a-InGaZnO4 model prepared by cooling at 3 K/ps, O atom (bonded to 3 In; 2.90 Å from the defect) at an O vacancy with one H 2.3 Å away (charge -1; as H on metal; the missing O was bonded to 2 In and 1 Ga; the metals nearest to the vacant site are Ga at 1.4 Å, In at 1.8 Å, In at 2.2 Å, Ga at 3.3 Å and Zn at 3.5 Å) / LAK on r²SCAN geometries (remark: such values missed their lab check; a learned potential made the glass; metals trap two of the electrons, and in HSE06 such forms are almost never as stable as charge +1) / quadrupole coupling C_Q of ¹⁷O: 4.45 MHz
wurtzite AlN (space group P63mc, No. 186), platinum replacing aluminum, charge +2, spin 1/2, about Cs symmetry, nucleus: Al with 4 N at 1.85 to 1.94 Å, 2.97 Å from the atom with the most spin, mean of 2 alike / r²SCAN on HSE06 geometries / quadrupole coupling eQVzz/h of ²⁷Al: 7.94 MHz / net spin on the atom (in its Voronoi cell): 0.000 electrons
oxygen vacancy near the a-HfO2/a-Al2O3 interface, 4.1 Å from interface 1 in a-HfO2, coordinated by 3 Hf / hybrid DFT (HSE06) (remark: one site in one model; the glass itself may hold the carrier; this method missed its lab check) / vertical level above valence band of amorphous HfO2 (charge 0 to -1): 5.65 eV / relaxation energy after the vertical transition (charge 0 to -1): 0.70 eV / vertical level above valence band of amorphous HfO2 (charge -1 to 0): 4.00 eV / relaxation energy after the vertical transition (charge -1 to 0): 0.95 eV / mass-weighted displacement ΔQ between the charge states (0/-1): 3.7 amu^½ Å
bilayer of GaSe-type GaInSe2 (Se-In-Ga-Se from the bottom) on ZrSe2 in AbC BaaB stacking, site order bottom to top, uppercase = anion, coherently strained layers / rev-vdW-DF2 (remark: not checked against measurements; sensitive to the choice of valence shells) / energy relative to AbC AccA stacking: 17.21 meV per unit cell / interlayer spacing between the facing atomic planes: 3.121 Å
Mo(110) (clean), band of the antisymmetric C-H stretch of CH3 bonded to C (mixed with the antisymmetric C-H stretch of CH2 bonded to C and Zn; the 2nd highest in wavenumber of 3 such; one mode per cell) at the reacting site after the step ZnEt2 → ZnEt* + Et*, supercell cross-section 1.1 nm² / r²SCAN+rVV10 (remark: not checked against measurements; the product may have lower forms) / infrared intensity (per cell, field normal to the surface): 0.0 km/mol
hydroxylated (101) face of α-cristobalite SiO2 with 4.9 OH nm⁻² present as single silanols, band of the bend of OH bonded to Si (mixed with the Si-O stretch of OH bonded to Si; motion of the slab's own bonds; the 3rd highest in wavenumber of 4 such; one mode per cell) at the reacting site after the step O-Ru(C5H5)* + HCOOH → O-Ru(O2CH)* + CpH (earlier: RuCp2 binds at O-H and loses Cp as CpH), supercell cross-section 1.6 nm² / DFT (PBEsol) (remark: such values missed their lab check in r2SCAN+rVV10; the product may have lower forms) / harmonic wavenumber: 898 cm-1
4H-SiC (space group P63mc, No. 186), defect pair of magnesium replacing silicon and sulfur replacing carbon, 4H polytype, charge +1, spin 1/2, on the quasi-cubic site of C and the quasi-cubic site of Si, about C1 symmetry, nucleus: Si with 4 C at 1.85 to 1.89 Å, 1.85 Å from the atom with the most spin / DD-PBE0 on HSE06 geometries / net spin on the atom (in its Voronoi cell): 0.005 electrons
the reaction AlH3(N(CH3)3)* → AlH3* + N(CH3)3* on Al-terminated γ-TiAl(110) precovered with 8.8 CH3 per nm², 1.37 nm² cell / optB88-vdW//rev-vdW-DF2 (remark: the same calculation in rev-vdW-DF2 missed its lab check on clean surfaces' barriers; the surface itself rearranges; counts from the reactant's rearranged layer; the search may have missed a lower arrangement of the layer; may include a further rebuilding of the surface; the layer is metastable; only an estimate, as no saddle converged) / energy of the transition state relative to the gas-phase reactant: -0.84 eV / energy of the transition state less that on the clean surface, both relative to the gas: 0.01 eV
intermetallic OsAl (space group Pm-3m, No. 221), free-standing 0.45 nm thick (100) film, 3 atomic layers thick, Al-terminated top and bottom, current in the [011] direction at 300 K / PBEsol on rescaled r²SCAN geometries (remark: not checked against measurements; the relaxation wasn't fully converged) / ballistic conductance per width (Fermi level shifted by -0.2 eV): 3.28 G₀/nm / ballistic conductance per width (Fermi level shifted by -0.1 eV): 3.45 G₀/nm / ballistic conductance per width (Fermi level shifted by +0.1 eV): 3.13 G₀/nm / ballistic conductance per width (Fermi level shifted by +0.2 eV): 3.77 G₀/nm
amorphous form of In2O3, In atom (bonded to 6 O; 2.64 Å from the defect) at interstitial H (charge +1; as a hydroxyl; nearest metals In at 2.5 Å, In at 2.6 Å, In at 2.7 Å, In at 2.8 Å and In at 3.0 Å) / HSE06 on r²SCAN geometries (remark: such values missed their lab check, which had only other elements; a learned potential made the glass) / quadrupole coupling C_Q of ¹¹⁵In: -161 MHz
AlH(CH3)2 adsorbate on Al-terminated Al3Ti(110) bearing 10.0 Cl atoms nm⁻², cell cross-section 1.4 nm^2 / rev-vdW-DF2 (remark: the surface itself rearranges; an adsorbed state may be short-lived; the layer has a lower arrangement that the search missed; may include a further rebuilding of the surface) / shortest bond from adsorbate H to surface Al: 1.70 Å / Al-C bond length within the adsorbate: 1.96 Å / Al-H bond length within the adsorbate: 1.71 Å
gas-phase protolysis Rh(CH2CHCH2)3 + CH3C(O)OH → Rh(CH2CHCH2)2(CH3C(O)O) + CH3CHCH2 / transition-state theory with Eckart tunneling on ωB97M-V//ωB97X-D3(BJ) (remark: this method missed its lab check on rates; part of the path wasn't followed, so the barrier may be higher) / log10 of the reaction probability per collision (100 °C, high-pressure limit): -12.8 / log10 of the reaction probability per collision (200 °C, high-pressure limit): -11.5 / log10 of the reaction probability per collision (300 °C, high-pressure limit): -10.6 / log10 of the reaction probability per collision (400 °C, high-pressure limit): -9.9
a 4-atom Sb cluster on bare RuO2(110), lowest heaped or upright form / DFT (PBEsol) (remark: the slab's magnetism may be an artefact) / shortest Sb-Sb distance within the cluster: 2.82 Å / shortest distance to a surface O atom: 2.04 Å / net Bader charge on the cluster: 1.73 e / net Hirshfeld spin moment on the cluster: 0.0 μB / adhesion energy against the free cluster frozen in this shape (positive if bound): 4.58 eV
CoCp(CO)2 adsorbed on Si(111), with one Cl on each top Si atom, molecular adsorption, coverage 0.87 nm⁻² / rev-vdW-DF2//r²SCAN+rVV10 (remark: not checked against measurements) / adsorption energy (negative if bound): -0.38 eV
wurtzite GaN (space group P63mc, No. 186), defect pair of cadmium replacing gallium and a fluorine interstitial, charge -1, spin 1/2, about C1 symmetry, nucleus: N with 4 Ga at 1.94 to 1.96 Å, 2.78 Å from the atom with the most spin / PBEsol on HSE06 geometries / isotropic ¹⁴N hyperfine coupling a: 8.64 MHz / axial ¹⁴N hyperfine coupling b (A∥ = a + 2b): 5.30 MHz / quadrupole coupling eQVzz/h of ¹⁴N: 0.27 MHz / net spin on the atom (in its Voronoi cell): 0.102 electrons
H_i defect in amorphous In-Ga-Zn oxide, cation ratio In:Ga:Zn = 1:3:6, 154-atom cell, configuration 1 / r²SCAN + transition-state theory (remark: a learned potential made the glass; the activation energy is too high, to judge by measurements) / log10 of the defect's diffusivity in cm²/s (at 100 °C, Fermi level at the conduction band minimum, with trapping at charge -1): -15.8 / log10 of the defect's diffusivity in cm²/s (at 200 °C, Fermi level at the conduction band minimum, with trapping at charge -1): -12.8 / log10 of the defect's diffusivity in cm²/s (at 300 °C, Fermi level at the conduction band minimum, with trapping at charge -1): -10.9 / log10 of the defect's diffusivity in cm²/s (at 400 °C, Fermi level at the conduction band minimum, with trapping at charge -1): -9.5
[As(C2H4NO2)2(OH)](aq), seesaw, singlet, ligand bound by 2 amine N and 1 carboxyl O; ligand, in any protonation state: glycinate / B3LYP-D4/C-PCM with no outer waters / highest harmonic wavenumber: 3554 cm-1
near-interface As dangling bond with one As, one Ga and one In neighbour and O substituted on the As site, for Al2O3 on As-terminated In0.5Ga0.5As(001), interface 2: In0.5Ga0.5As(001)/Al2O3, lower In0.5Ga0.5As face, As termination, 1.3 Å into In0.5Ga0.5As / TASK (remark: one site in one model; shallow levels aren't counted; the defect moves or rebonds away from this site) / stable charge with the Fermi level at the VBM of In0.5Ga0.5As: -1 e / stable charge with the Fermi level at the CBM of In0.5Ga0.5As: -2 e
gaseous Rh(MeCp)(cod), name: (1,5-cyclooctadiene)(methylcyclopentadienyl)rhodium / G0W0@ωB97X-D3(BJ)//ωB97X-D3(BJ) (remark: not checked against measurements) / binding energy of occupied level 1 (counted from the highest, with levels of like energy grouped): 6.9 eV / binding energy of occupied level 2 (counted from the highest, with levels of like energy grouped): 8.0 eV / binding energy of occupied level 3 (counted from the highest, with levels of like energy grouped): 8.2 eV / binding energy of occupied level 4 (counted from the highest, with levels of like energy grouped): 8.6 eV / binding energy of occupied level 5 (counted from the highest, with levels of like energy grouped): 9.3 eV / binding energy of occupied level 6 (counted from the highest, with levels of like energy grouped): 9.8 eV
sinoite (Si2N2O), defect pair of a nitrogen-on-oxygen antisite and an oxygen-on-nitrogen antisite, charge +1, spin 1/2, about C1 symmetry, nucleus: Si with 3 N at 1.66 to 1.70 Å and 1 O at 1.78 Å, 1.66 Å from the atom with the most spin / r²SCAN on HSE06 geometries / net spin on the atom (in its Voronoi cell): -0.003 electrons
bare α-Al2O3(1-102) slab, etch step CF3I(g) → CF3 (on 1 Al and 1 O) + I (on 2 Al) (CF3I breaking its C-I bond), supercell cross-section 1.22 nm² / r²SCAN+rVV10 (remark: not checked against measurements) / activation barrier (from the adsorbed state): 1.73 eV / transition-state energy (relative to the separated reactants): 0.96 eV / reverse barrier: 2.99 eV / overall barrier (largest rise from any state to a later one): 1.73 eV
low-k OSG Si-O scission by 2 HF (aqueous, cluster model Si(CH3)2(OH)-OSi(OH)3), 3 extra explicit H2O, [preassociated etchant] = 1 M, associative alternative to the lowest-energy path found / ωB97M-V/C-PCM//B3LYP-D4 (remark: this method missed its lab check) / Gibbs energy barrier at 25 °C (largest rise from the reactants or any minimum reached first): 80.1 kJ/mol
gas-phase dissociation GeH2(NMe2)2⁺ → GeH2(NMe2) + NMe2⁺ (rearranged) / ωB97M-V//ωB97X-D3(BJ) (remark: not checked against measurements) / dissociation energy at 0 K: 1.30 eV
NH2 adsorbed on Ir(111) precovered with 2.9 PF3 per nm², 1.03 nm² cell / rev-vdW-DF2 (remark: this method missed its lab check on clean surfaces) / formation energy (against NH3(g) and H2(g)): -0.45 eV / change in adsorption energy from the clean surface (positive if weaker): 0.05 eV